Computed values

[GGA-PBE] Sc₂AlN₃ (Immm, #71): theoretical bandgap = 0.52 eV
[GGA-PBE] VS₂, 2D form, using the TaS₂ cell parameters (remark: doubtful: the gap is so narrow that the bands may be crossed or inverted): theoretical bandgap = 0.08 eV
[GGA-PBEsol] GeTiO₄ (Cmmm, #65), using the GeSiO₄ cell parameters: theoretical bandgap = 1.50 eV
[HSE] KLiBi₂O₆ (R3m, #160): theoretical bandgap = 0.00 eV
[revPBE+D3] BaZnO₂ (P3₁21, #152), +0.75% biaxial strain parallel to (0001): theoretical bandgap = 2.52 eV
[HSEsol] Mg3PAs (Pmm2), -3% biaxial strain in the (010) plane: theoretical bandgap = 1.43 eV
[PW91] MgHgCu (Imma, #74): theoretical bandgap = 0.00 eV
[HSE] PbCdTe₂ (C2/m, #12), -1.5% biaxial strain parallel to (001): theoretical bandgap = 0.34 eV